We ran DFT-r2SCAN on Co2Re3Ta3B (P-62m, No. 189) and found that its strain at the best match to ZnO(0001) that keeps its symmetry is 4.5 %, its smallest cell that fits ZnO(0001) within 2% is 118 Å², its strain at the best simple match to ZnO(0001) that keeps its symmetry is 4.5 % and its strain at the best simple match to ZnO(0001) is 4.5 %.